Computed values

| compound | symmetry | method | result |
|---|---|---|---|
| cubic inverse perovskite Ca3SiO | - | r2SCAN shifted to the HSE06 gap | direct absorption coefficient at 589 nm 26 per μm; photovoltaic efficiency limit of a 0.5 μm film from direct optical transitions 12.6 % |
| monoclinic Na3Li2IrO6 | C2/m | r2SCAN meta-GGA | calculated E_g 0.00 eV |